Simulation summary

AlN6W3 [P63/mcm] was studied in r2SCAN, where its formation enthalpy equals -0.69 eV per atom.
Ba5F21Mo4O8Sb [P1] was studied in r2SCAN, where its formation enthalpy equals -3.15 eV per atom.
HfNa2Te3 [C2/c] was studied in r2SCAN+rVV10, where its formation enthalpy equals -1.09 eV per atom.
Within r2SCAN+U+rVV10, nickel(II) selenate [Cmcm] is found to have a formation enthalpy of -0.97 eV per atom.
Within r2SCAN+rVV10, Cs7Ga9S16 [P2] is found to have a formation enthalpy of -1.15 eV per atom.
Ni5Sb4O15 [P3c1] was studied in HSE06, where its formation enthalpy equals -1.42 eV per atom.
Within r2SCAN+rVV10, lithium gallium ditelluride [R32] is found to have a formation enthalpy of -0.55 eV per atom.
Within PBEsol, K2La5In2Te6 [P-3m1] is found to have a formation enthalpy of -1.32 eV per atom.
Ba4PbO6 [R-3c] was studied in r2SCAN, where its formation enthalpy equals -2.41 eV per atom.
BiCo3Ni12 [P4/mmm] was studied in r2SCAN, where its formation enthalpy equals 0.10 eV per atom.
Within HSE06, SrLaPrCo2ThO8 [P4mm] is found to have a formation enthalpy of -2.88 eV per atom.
Within r2SCAN, Nd4O7S3Si2 [I41/amd] is found to have a formation enthalpy of -3.16 eV per atom.
Within r2SCAN, BiSb3Ti2 [Fmm2] is found to have a formation enthalpy of -0.34 eV per atom.
Within r2SCAN, Cd2Li4P2Se [P-3m1] is found to have a formation enthalpy of -0.82 eV per atom.
Within r2SCAN+rVV10, Ba2H4Pt [Pnma] is found to have a formation enthalpy of -0.64 eV per atom.
O5S2 [P1] was studied in HSEsol, where its formation enthalpy equals -1.07 eV per atom.